AlZr3N2 (aluminum zirconium nitride) (P63/mmc, hexagonal), (10-11) surface | r2SCAN meta-GGA | surface energy per unit area 1.8 J/m2